DFT results

| Crystal | Space group | System | Method | Remark | Result |
|---|---|---|---|---|---|
| CaMg2CrN4 | Pmn21 | - | DFT (r2SCAN) | - | maximum Pockels coefficient r$_{max}$ 1.83 pm/V; (n³r)_max 23.4 pm/V; maximum electro-optic figure of merit n³r/ε (ε along the field) 1.81 pm/V |
| double perovskite WCa$_3$O$_6$ | - | - | DFT (r2SCAN) | - | averaged Ca self-IFC 137 N/m; averaged W self-IFC 603 N/m; averaged O self-IFC 201 N/m |
| ZrCa$_2$S$_4$ | Pbam, orthorhombic | T = 300 K | DFT (r2SCAN) | - | phonon frequency below which 50% of the heat is carried for a grain size of 100 nm 81 1/cm; phonon frequency below which 90% of the heat is carried for a grain size of 100 nm 207 1/cm |
| Ba2CaMgAl2F14 | C2/c | electrons | r2SCAN with spin–orbit coupling | - | Seebeck coefficient S at T = 300 K and doping concentration 1e+18 cm⁻³ -410 uV/K; Seebeck coefficient S at T = 300 K and doping concentration 1e+19 cm⁻³ -218 uV/K; Seebeck coefficient S at T = 300 K and doping concentration 1e+20 cm⁻³ -72 uV/K |
| Sb$_2$AsTe | R$\bar{3}$m, rhombohedral | - | PBEsol with spin–orbit coupling | - | resistivity at 300 K with current parallel to a 19 μΩ·cm; ρ (I ∥ c) at 300 K 18 μΩ·cm |
| ZnCd$_2$MgTe$_4$ | I$\bar{4}$, tetragonal | T = 300 K | r2SCAN+rVV10 | - | phonon frequency below which 50% of the heat is carried for a grain size of 100 nm 33 1/cm; phonon frequency below which 90% of the heat is carried for a grain size of 100 nm 87 1/cm |
| rhombohedral NdOF | R-3m | holes | r2SCAN with spin–orbit coupling | - | highest power factor normalised by the relaxation time at 300 K 18 ×10¹⁰ W/(m K² s); highest power factor normalised by the relaxation time at 600 K 31 ×10¹⁰ W/(m K² s); highest power factor normalised by the relaxation time at 900 K 36 ×10¹⁰ W/(m K² s) |
| RuLaSi$_2$ | P2$_1$/m, monoclinic | - | DFT (r2SCAN) | - | averaged La self-IFC 123 N/m; averaged Ru self-IFC 223 N/m; averaged Si self-IFC 149 N/m |
| Y4Ti3SnO14 | R-3m | - | DFT (r2SCAN) | has imaginary modes | ion-clamped dielectric constant 4.96; index of refraction (n) 2.23; birefringence 0.068; electronic zero-frequency reflectivity R(0) 0.145; electronic contribution to the polarizability 35.8 Å³ per formula unit; highest longitudinal-optic (LO) polar mode frequency 732 1/cm |
| ordered Hg$_{0.25}$Cd$_{0.75}$Te | P$\bar{4}$3m, cubic | - | r2SCAN with spin–orbit coupling | The undoped crystal's own electrons and holes change the coefficient by 10 μV/K or more up to 10¹⁸ per cm³ at 600 K and up to 10¹⁹ at 900 K, and the second set's often at heavier doping and lower temperature too. Those values, of which some even have their sign reversed, hang on the gap, and on giving electrons and holes the same relaxation time. r2SCAN usually makes a gap too narrow. HSE06 gives these bands a gap of 0.82 eV | intrinsic conductivity per unit relaxation time (σ/τ) at T = 300 K 9.3e-05 ×10¹⁸ per Ω m s; intrinsic conductivity per unit relaxation time (σ/τ) at T = 600 K 0.028 ×10¹⁸ per Ω m s; intrinsic conductivity per unit relaxation time (σ/τ) at T = 900 K 0.22 ×10¹⁸ per Ω m s |
| Zn$_2$Cd$_2$NaP$_3$ | R$\bar{3}$m, rhombohedral | T = 300 K | DFT (r2SCAN) | - | median phonon MFP for thermal transport 18 nm; median group velocity v$_g$ of the heat carriers 2.1 km s⁻¹; median relaxation time of heat-carrying phonons 7.5 ps |
| Mg6VO8 | Fm-3m | - | r2SCAN+U | has imaginary modes; without LO-TO splitting | ω$_{max}$(Γ) 660 1/cm |